Calculated properties

[r²SCAN] Fe2P2N3Br3 [P1] (remark: doubtful): harmonic mean of the directional hole effective masses = 2.131 m0
[HISS] BaOsF6 [R-3] (remark: doubtful): harmonic mean of the directional hole effective masses = 7.273 m0
[TASK] Ac2SeTeCl2 [P-3m1]: harmonic mean of the directional hole effective masses = 0.437 m0
[r²SCAN] Al2Sn2O7 [C2/c] (remark: doubtful): harmonic mean of the directional hole effective masses = 1.731 m0
[GGA-PBEsol] GaSc2N3 [Amm2]: harmonic mean of the directional hole effective masses = 0.368 m0
[mBEEF] RbKCdO2 [I4mm], +3% biaxial strain in the (001) plane, other dimensions held (remark: doubtful): harmonic mean of the directional hole effective masses = 2.891 m0
[r²SCAN] ScAgSe2 [P-3m1]: harmonic mean of the directional hole effective masses = 0.297 m0
[optB88-vdW] InGaMgO4 [R3m], +0.8% biaxial strain in the (0001) plane (remark: doubtful): harmonic mean of the directional hole effective masses = 2.709 m0